| formula | symmetry | case | method | remark | result |
|---|---|---|---|---|---|
| Ti(OMe)4 adsorbed on Si(100)-(2×1), with one OH and one H on each dimer, and every OH on the same side of the row | - | not dissociated, surface concentration 0.85E14 cm-2 | r2SCAN+rVV10 | at best metastable, as a reacted form is lower in r2SCAN+rVV10 | adsorption-induced deformation energy of the surface 0.12 eV; deformation energy of the adsorbate 0.39 eV; interaction energy between the distorted adsorbate and distorted surface -1.57 eV; non-local van der Waals contribution to the adsorption energy -0.45 eV |
| YNiP | P63/mmc | r2SCAN structure | PBEsol + Boltzmann transport with a constant mean free path | the same calculation in r2SCAN missed its lab check | ordinary Hall coefficient for B ∥ a and ω$_{cτ}$ ≪ 1 at 295 K (R$_H$ < 0 for electrons) -2.95 ×10⁻¹⁰ m³/C; initial slope dρ_H/dB of the ordinary Hall resistivity at 295 K for B ∥ c (negative if electron-like) 6.39 ×10⁻¹⁰ m³/C; directional mean of the ordinary Hall coefficient for ω$_{cτ}$ ≪ 1 at 295 K (R$_H$ < 0 for electrons) 0.167 ×10⁻¹⁰ m³/C |
| PtCl2(CO)2 + SiH2Cl2 → Pt(SiH2Cl)Cl3(CO)2 (gas phase, oxidative addition) | - | - | CCSD(T)//ωB97X-D3(BJ) | the same calculation in ωB97M-V missed its lab check on transition metals' reaction enthalpies | enthalpy change of the reaction at 298 K 116.5 kJ/mol |
| amorphous Al2O3 with 7.2 OH per nm² | - | MoCl5 adsorbed on a full inhibitor layer of 1,2,4-triazole (bound by triazole + OH* → C2H2N3* + H2O; 2.7 per nm²), 1.11 nm² cell, gas at 10 Pa | transition-state theory on optB88-vdW//r2SCAN+rVV10 | not checked against measurements; one patch of a glass that a learned potential made; the slab has a lower form; with estimated vibrations | common logarithm of the fraction of sites occupied by the intact molecule at equilibrium at 400 °C, disregarding reactions -0.7 |
| the aqueous cleavage of the Si-O bond of Si(NH2)2(OH)-OSiH3 (a cluster model of silicon oxynitride) by F⁻ | - | 3 further explicit waters, etchant at 1 mol/L, associative path | r2SCAN-D4/SMD//B3LYP-D4 | this method missed its lab check; the change with temperature is unreliable | per-bond log10 TST rate (rate in s⁻¹) for 1 M etchant at T = 80 °C 2.8 |
| 4H-SiC(0001), with one OH on each top Si atom | - | ordered monolayer of the silanetriol C12H28O3Si (O-H* + R-Si(OH)3 → O-Si(OH)2R* + H2O, R = dodecyl), areal density 4.07 nm⁻², 1-molecule supercell | rev-vdW-DF2 | not checked against measurements; on the hexagonally stacked one of this polytype's two terraces; the silanes aren't cross-linked | grafting energy per molecule from the vapour onto the ungrafted surface (favourable when negative) -1.33 eV; reaction energy per unit area relative to the uncoated surface and gas-phase molecules (negative = favorable) -5.4 eV/nm² |
| gas-phase dissociative ionization e⁻ + GaMe2(StBu) → GaMe2⁺ + StBu + 2 e⁻ | - | - | r2SCAN-D4//ωB97X-D3(BJ) | not checked against measurements | E$_{th}$ (thermochemical, 0 K) 9.52 eV |
| reaction Ni(iPr-dad)* + O* → Ni(CH3CH(CH3)NCHCHNC(CH3)CH3)* + OH* on Ni(111) | - | iPr-dad: 1,4-diisopropyl-1,4-diazabutadiene | rev-vdW-DF2 | this method puts whole depositions too far uphill | reaction energy E$_{rxn}$, non-interacting separate adsorbates 0.20 eV |
| molecular O$_2$ trapped interstitially in an amorphous In/Ga/Zn oxide, In:Ga:Zn = 1:3:6 | - | void-adjacent site whose q = 0 configuration is triplet O$_2$ with neither O metal-bound | r2SCAN | a learned potential made the glass; not checked against measurements, and a related check on crystals missed; one site in one model | U_eff -0.34 eV |
| clean 2×1 surface of pseudomorphic Si$_{0.5}$Ge$_{0.5}$(001) with the Si in-plane lattice parameter (in-plane strain −2.0%) | - | reaction SiH2Cl2(g) → SiHCl2* + H* (dissociative adsorption) at the two atoms of one dimer (bare Ge and bare Ge), surface cell area 2.36 nm² | RPBE//r2SCAN+rVV10 | r2SCAN+rVV10 missed its lab check on barriers; one random arrangement of the alloy | transition-state energy relative to the adsorbed state 0.72 eV; energy of the transition state above the separated reactants 0.86 eV; E$_a$,rev 1.62 eV; energetic span of the reaction path (largest rise from any state to a later one) 0.86 eV |
| amorphous SiO$_2$ film with Pt(111) top and bottom electrodes | - | interface (2) | LAK | one small model of the interface; run without spin; the same calculation in HSE06 failed its lab check | conduction band offset between the metal Fermi level and the oxide, E$_{CBM}$ − E$_F$ 3.38 eV |
| B1-MgO/B1-BeO (110) superlattice | - | (m, n) = (5, 1) cation planes, stress σ = 0, SG Pm | PBEsol | not checked against measurements | lowest zone-centre optical mode frequency (24-atom cell, LO–TO splitting neglected) 167 cm⁻¹; maximum zone-center optical frequency ω$_{max}$ for the 24-atom cell excluding LO-TO splitting 950 cm⁻¹ |
| clean Ru(0001) | - | reaction Ta(NMe2)5 → Ta(NMe2)4* + NMe2* (Ta(NMe2)5 = pentakis(dimethylamido)tantalum) at a full inhibitor layer of (dimethylamino)trimethylsilane (bound by SiMe3(NMe2) → SiC5H14N* + ½ H2; 1.9 per nm²), 1.57 nm² slab cell, gas phase at 10 Pa | transition-state theory on rev-vdW-DF2//r2SCAN+rVV10 | not checked against measurements; the inhibitors move aside, over an unknown barrier; with estimated vibrations | log10 of the first-order rate constant for reaction of the adsorbed species, in s⁻¹, at 250 °C -15.6 |
| the reaction SiClI* → SiCl* + I* on Co/Si-terminated CoSi(100) | - | - | harmonic transition-state theory on rev-vdW-DF2 | this method missed its lab check on barriers | lg(k$_{fwd}$/s⁻¹) at 200 °C 10.2; lg(k$_{fwd}$/s⁻¹) at 300 °C 10.6; lg(k$_{fwd}$/s⁻¹) at 400 °C 10.8; log10 of the reverse rate constant in s⁻¹ at 300 °C, per site at unit coverages 11.0 |
| dipolar dissociation (DD) channel e⁻ + NbF$_3$ → F⁻ + [NbF$_2$]⁺ + e⁻ (gas phase) | - | - | B2GP-PLYP-D3(BJ)//ωB97X-D3(BJ) | not checked against measurements; a ground state's spin is unsure | E$_{th}$ (thermochemical, 0 K) 10.40 eV |
| AlN(0001) with three NH$_2$ and one NH$_3$ per four surface Al atoms | - | reaction N-H* + MoO2Cl2 → N-MoOCl2(OH)*, 1.00 nm² surface unit cell | r2SCAN+rVV10 | not checked against measurements; other bonds change too; the polar slab has an unscreened field | energy of the adsorbed products relative to the separated reactants, with surface annealing -1.07 eV |
| BCl$_3$ on unpassivated, bare Ta(110) | - | not dissociated, surface concentration 0.81E14 cm-2 | rev-vdW-DF2 | the same calculation in r2SCAN+rVV10 missed its lab check; at best metastable, as a reacted form is lower in r2SCAN+rVV10 | binding energy to the surface (negative if bound) -2.18 eV |
| antipolar orthorhombic (Pbca) ZrO2 with Ti on 6.25% of the cation sites | - | clamped to the polar phase's (001) plane at -3% biaxial strain, in its own lowest orientation, one quasi-random Zr30Ti2O64 cell | r2SCAN | not checked against measurements | total energy relative to the ferroelectric orthorhombic (Pca2_1) film -69.2 meV per formula unit |
| CrB-type nickel monoboride | - | - | rev-vdW-DF2 | not checked against measurements | Δ$_f$G at T = 200 °C within the harmonic approximation -0.257 eV/atom; Δ$_f$G at T = 300 °C within the harmonic approximation -0.260 eV/atom; Δ$_f$G at T = 400 °C within the harmonic approximation -0.262 eV/atom |
| the gas-phase dissociative electron attachment e⁻ + SnF4(OH2) → SnF3(OH2)⁻ (as loosely held pieces) + F | - | - | ωB97M-V//ωB97X-D3(BJ) | not checked against measurements | E$_{th}$ (thermochemical, 0 K) 0.52 eV |
| CuCp adsorbed on Al-terminated θ-CuAl2(001) | - | - | rev-vdW-DF2 | - | minimum bond length from adsorbed-species copper to surface aluminum 2.40 angstrom; longest Cu–C bond in the adsorbed species 2.25 angstrom; C–C bond distance in the adsorbate 1.43 angstrom |
| WO$_2$Cl* on Si-terminated t-WSi$_2$(112) | - | - | r2SCAN+rVV10//rev-vdW-DF2 | the same calculation in rev-vdW-DF2 missed its lab check | ΔE$_{ads}$ (negative for stable adsorption) -5.24 eV; E$_{form}$ using solid W and HCl, H$_2$O and H$_2$ gases as references -3.24 eV |
| Rh | Fm-3m | step along [011] on the (100) surface, unreconstructed, one layer high, from the vicinal (5 -1 1) surface with terraces 6.7 Å wide | LDA on rescaled PBEsol geometries | such dipoles came out smaller than the few measured ones | step-induced dipole moment μ per edge repeat (μ > 0 lowers the work function) 0.094 D |
| elementary step Al(N(CH$_3$)$_2$)3Cl* → Al(N(CH$_3$)$_2$)3* + Cl* over the Al–Ni-terminated (110) surface of NiAl | - | - | harmonic transition-state theory on rev-vdW-DF2 | this method missed its lab check on barriers | lg(k$_{fwd}$/s⁻¹) at 200 °C 7.5; lg(k$_{fwd}$/s⁻¹) at 300 °C 8.6; lg(k$_{fwd}$/s⁻¹) at 400 °C 9.4; log10 of the reverse rate constant in s⁻¹ at 300 °C, per site at unit coverages 5.4 |